DFT results

crystal  symmetry  method  remark  electron effective mass [mₑ]
Bi2Ge3O9  P6_3/m  r2SCAN+D3(BJ)  -  0.86
CaS2  C2/c  LDA  doubtful  0.33